Computed values

PBE gives a (0001)-oriented surface of SnCu₃ (space group P6₃/mmc, No. 194) (8.5 Å film) (remark: doubtful: it includes the strain energy of another functional's geometry) an E_surf of 0.74 J m-2. LDA gives a (111)-oriented surface of silver (Ag) (space group Fm-3m, No. 225) (16.8 Å film) (remark: doubtful: it includes the strain energy of another functional's geometry) an E_surf of 1.13 J m-2. When Ag (Fm-3m) is measured, the mean surface energy is 1.13 J/m² (solid-vapor interface). PBE predicts that the (11-20) surface of Mg2CdZnS4 (space group P3m1) (8.1 Å film) has an E_surf of 0.42 J m-2. r2SCAN predicts that a (100)-oriented surface of Pd₂SrAs₂ (space group I4/mmm, No. 139) (8.7 Å film) has an E_surf of 0.83 J m-2. PW91 gives a (010)-oriented surface of PdTiSi₂ (space group P2₁/m, No. 11) (3.5 Å film) (remark: doubtful: it includes the strain energy of another functional's geometry) an E_surf of 1.38 J m-2. PBE predicts that the (010) surface of Pd4Ni2Si3 (space group Amm2) (5.3 Å film) (remark: doubtful: it includes the strain energy of another functional's geometry) has an E_surf of 1.86 J m-2. PET-OMat-S (machine-learned potential) predicts that the (110) surface of chalcopyrite CuInSe2 (space group I-42d) (4.1 Å film) has an E_surf of 0.28 J m-2. PET-OMat-S (machine-learned potential) predicts that a (0001)-oriented surface of CdAg₃ (space group P6₃/mmc, No. 194) (9.5 Å film) has an E_surf of 0.68 J m-2.